DFT results

r2SCAN+rVV10 predicts that H2O adsorbed on a full inhibitor layer of ethanol (bound by EtOH → C2H5O* + ½ H2; 5.7 per nm²) on bare Ru(0001) (1.57 nm² cell) (remark: includes a rearrangement of the surface) has a Δμ per cell on adsorption (positive for positive end outward) of -0.06 e Å, a work function change ΔΦ on adsorption of 0.06 eV, a vibrational zero-point term in the adsorption energy of 0.04 eV and a molar entropy of adsorption (harmonic) at 250 °C and 1 bar of -160 J/(mol K).
r2SCAN+rVV10 predicts that iodoethane adsorbed on bare W(110) (1.13 nm² cell) has a Δμ per cell on adsorption (positive for positive end outward) of 0.61 e Å, a work function change ΔΦ on adsorption of -0.99 eV, a vibrational zero-point term in the adsorption energy of -0.02 eV and a molar entropy of adsorption (harmonic) at 250 °C and 1 bar of -159 J/(mol K).
r2SCAN+rVV10 gives isopropoxodimethylaluminium adsorbed on amorphous SiO2 with 4.1 OH per 100 Å² of surface (supercell area of 1.45 nm²) (remark: one patch of a glass that a learned potential made; the reference surface relaxed to a lower form; the slab has a lower form) a Δμ per cell on adsorption (positive for positive end outward) of -0.41 e Å, a vibrational zero-point term in the adsorption energy of 0.05 eV and a molar entropy of adsorption (harmonic) at 250 °C and 1 bar of -238 J/(mol K).
r2SCAN+rVV10 gives aniline adsorbed on bare Cu(100) (1.01 nm² cell) a Δμ per cell on adsorption (positive for positive end outward) of 0.77 e Å, a work function change ΔΦ on adsorption of -1.41 eV, a vibrational zero-point term in the adsorption energy of -0.03 eV and a molar entropy of adsorption (harmonic) at 250 °C and 1 bar of -182 J/(mol K).
r2SCAN+rVV10 gives H2 adsorbed on a full inhibitor layer of butanethiol (bound by BuSH + OH* → C4H9S* + H2O; 3.3 per nm²) on amorphous HfO2 with 6.7 OH per 100 Å² of surface (supercell area of 1.19 nm²) (remark: one patch of a glass that a learned potential made) a Δμ per cell on adsorption (positive for positive end outward) of 0.04 e Å, a vibrational zero-point term in the adsorption energy of 0.05 eV and a molar entropy of adsorption (harmonic) at 250 °C and 1 bar of -71 J/(mol K).
r2SCAN+rVV10 gives ethanol adsorbed on amorphous Ta2O5 with 4.7 OH per 100 Å² of surface (supercell area of 1.27 nm²) (remark: one patch of a glass that a learned potential made; the slab has a lower form) a Δμ per cell on adsorption (positive for positive end outward) of -0.05 e Å, a vibrational zero-point term in the adsorption energy of 0.07 eV and a molar entropy of adsorption (harmonic) at 250 °C and 1 bar of -168 J/(mol K).
r2SCAN+rVV10 gives Hf(NO3)4 adsorbed on amorphous Si3N4 with 4.3 NH2 and 4.3 NH per nm² (1.16 nm² cell) (remark: one patch of a glass that a learned potential made; the slab has a lower form) a Δμ per cell on adsorption (positive for positive end outward) of -1.09 e Å, a vibrational zero-point term in the adsorption energy of 0.07 eV and a molar entropy of adsorption (harmonic) at 250 °C and 1 bar of -226 J/(mol K).
r2SCAN+rVV10 predicts that butanethiol adsorbed on H/Si(100)-(2×1) at one H per dimer atom (supercell area of 1.18 nm²) has a Δμ per cell on adsorption (positive for positive end outward) of 0.20 e Å, a vibrational zero-point term in the adsorption energy of 0.02 eV and a molar entropy of adsorption (harmonic) at 250 °C and 1 bar of -162 J/(mol K).
r2SCAN+rVV10 gives diethyl disulfide adsorbed on amorphous Al2O3 with 7.2 OH per 100 Å² of surface (supercell area of 1.11 nm²) (remark: one patch of a glass that a learned potential made; the slab has a lower form) a Δμ per cell on adsorption (positive for positive end outward) of 0.22 e Å, a vibrational zero-point term in the adsorption energy of 0.04 eV and a molar entropy of adsorption (harmonic) at 250 °C and 1 bar of -176 J/(mol K).
r2SCAN+rVV10 predicts that (dimethylamino)trimethylsilane adsorbed on bare tetragonal W2N(001), of the β-Mo2N type (1.46 nm² cell) (remark: the slab has a lower form) has a Δμ per cell on adsorption (positive for positive end outward) of 0.80 e Å, a work function change ΔΦ on adsorption of -0.98 eV, a vibrational zero-point term in the adsorption energy of 0.03 eV and a molar entropy of adsorption (harmonic) at 250 °C and 1 bar of -226 J/(mol K).
r2SCAN+rVV10 gives dicarbonyl(methylcyclopentadienyl)(nitrosyl)molybdenum adsorbed on O-terminated TiN(111) with 1 ML O on the sites of the next N layer and H on 1/3 of the O atoms (supercell area of 0.93 nm²) a Δμ per cell on adsorption (positive for positive end outward) of 0.06 e Å, a work function change ΔΦ on adsorption of -0.12 eV, a vibrational zero-point term in the adsorption energy of 0.03 eV and a molar entropy of adsorption (harmonic) at 250 °C and 1 bar of -195 J/(mol K).
r2SCAN+rVV10 gives (2,4-dimethylpentadienyl)(ethylcyclopentadienyl)ruthenium adsorbed on clean Mo(110) (supercell area of 1.12 nm²) (remark: crowded by its periodic images; the adsorbed molecule has a nearly broken bond) a Δμ per cell on adsorption (positive for positive end outward) of 0.89 e Å, a work function change ΔΦ on adsorption of -1.49 eV and a vibrational zero-point term in the adsorption energy of -0.26 eV.